## the reaction SiF3* → SiF2* + F* on Si/Ti-terminated Ti5Si3(0001)
RPBE//rev-vdW-DF2 results
remark: not checked against measurements; the program warned about an electronic state
reaction energy relative to isolated adsorbed species, without coadsorbate interactions: -0.55 eV

## bare Ru(0001), surface Ru atom (bonded to H and 9 Ru; level with the adsorbate-free surface's top heavy atom) beside intact adsorbed (3-aminopropyl)triethoxysilane, coverage 0.63 per nm²
r²SCAN on r²SCAN+rVV10 geometries results
ground-state partial charge on Ru from Bader analysis: -0.02 e
Bader charge on Ru in the core-hole state, including the charge of the hole: -0.28 e